First-principles data

Compound & Case & Method & Remark & Result \\
\hline
F at the 52.2° Σ75 (3 $\bar{4}$ 0)/(2 $\bar{1}$1 10) asymmetric GB in bcc Mo & lowest-energy decoration found, 5.37 solute atoms per nm² & LAK + Landauer transport & the same calculation in r2SCAN missed its lab check on pure metals' clean boundaries; the solute changed the boundary's structure; a lower structure may exist & change in specific resistance relative to the clean grain boundary 0.301 fΩ m²; resistance–area product (RA) 1.30 fΩ m²; average probability that an electron coming from the (3 $\bar{4}$ 0) grain is reflected 59.9 %; average probability that an electron coming from the (2 $\bar{1}$1 10) grain is reflected 59.3 %; Landauer conductance per unit area 0.4588 ×10¹⁵ S/m² \\
Zn in the Σ = 5 (210) symmetric tilt boundary of fcc Rh, tilt axis [001] & taking the place of rhodium atoms, 1.24 solute atoms per square nanometre & r2SCAN + Landauer transport & this method missed its lab check on pure metals' clean boundaries; may not be converged & change in specific resistance relative to the clean grain boundary 0.069 fΩ m²; resistance–area product (RA) 0.378 fΩ m²; 1 − T̄ (T̄ = mean electron transmission probability) 47.1 %; Landauer conductance per unit area 1.246 ×10¹⁵ S/m² \\
tin on the Al sublattice at the Σ3 (112)[1$\bar{1}$0] symmetric tilt grain boundary in RuAl with the CsCl structure & 4.59 at/nm² of solute & PBEsol + Landauer transport & the same calculation in r2SCAN missed its lab check on pure metals' clean boundaries; the functionals differ widely on the added resistance; may not be converged & change in specific resistance relative to the clean grain boundary 0.036 fΩ m²; resistance–area product (RA) 0.658 fΩ m²; 1 − T̄ (T̄ = mean electron transmission probability) 47.4 %; Landauer conductance per unit area 0.7198 ×10¹⁵ S/m² \\
ruthenium at a coherent Σ3 (111)[1$\bar{1}$0] twin boundary in face-centered cubic copper & taking the place of copper atoms, 6.02 solute atoms per square nanometre & LAK + Landauer transport & the same calculation in r2SCAN missed its lab check on pure metals' clean boundaries; the solute hardly binds there; the solute's site lies off the boundary plane; may not be converged & change in specific resistance relative to the clean grain boundary 0.679 fΩ m²; resistance–area product (RA) 0.705 fΩ m²; 1 − T̄ (T̄ = mean electron transmission probability) 44.0 %; Landauer conductance per unit area 0.6244 ×10¹⁵ S/m² \\